Computed values

Within SevenNet-0 (machine-learned potential), LaRh2AsP in I4mm (remark: doubtful: it relaxed to a cell whose proportions differ from the given one's by over 8%) is found to have a lowest zone-centre optic mode frequency (negative when imaginary) of 47.45 1/cm.
LaHS₂ in No. 11 was studied in PBEsol+D3, where its lowest zone-centre optic mode frequency (negative when imaginary) equals -168.5 1/cm.
PbSe in P63mc was studied in rVV10, where its lowest zone-centre optic mode frequency (negative when imaginary) equals 18.81 1/cm.
Nb₂WAl₃ intermetallic in No. 166 was studied in HSE06, where its lowest zone-centre optic mode frequency (negative when imaginary) equals 81.89 1/cm.
Within r2SCAN, MgZnGeO₄ in No. 74 is found to have a lowest zone-centre optic mode frequency (negative when imaginary) of 151.2 1/cm, a κ_l,avg (300 K) of 17.67 W/(m·K) and an isotopically pure lattice thermal conductivity κ_pure at 300 K, averaged over x, y and z of 18.18 W/(m·K).
Within r2SCAN, LaAlSeS in No. 6 (-0.8% (001) biaxial strain) is found to have a lowest zone-centre optic mode frequency (negative when imaginary) of 122.4 1/cm.
Within r2SCAN, Mg3Cu3S4Te2 in P3m1 is found to have a lowest zone-centre optic mode frequency (negative when imaginary) of 18.00 1/cm.
Within r2SCAN, barium molybdenum bismuth oxide (BaMoBiO₆) in No. 149 is found to have a lowest zone-centre optic mode frequency (negative when imaginary) of 44.30 1/cm.
Within HISS, lanthanum palladium silicide (LaPd₂Si) in No. 166 is found to have a lowest zone-centre optic mode frequency (negative when imaginary) of 81.32 1/cm.
Within PBEsol, Cd₂Mg₂S₃Se in No. 25 (at 2 GPa) is found to have a lowest zone-centre optic mode frequency (negative when imaginary) of 40.91 1/cm, an average high-frequency dielectric constant of 5.292 and an orientationally averaged refractive index in the long-wavelength limit of 2.300.
cadmium indium aluminum oxide (CdInAlO₄) in No. 74 was studied in PET-MAD-S 1.6 (machine-learned potential), where its lowest zone-centre optic mode frequency (negative when imaginary) equals 110.4 1/cm, its κ_l,avg (300 K) equals 11.63 W/(m·K) and its isotopically pure lattice thermal conductivity κ_pure at 300 K, averaged over x, y and z equals 11.79 W/(m·K).
Within EAM (force field), Fe₂Pd₃Cu intermetallic in No. 123 is found to have a lowest zone-centre optic mode frequency (negative when imaginary) of 76.79 1/cm.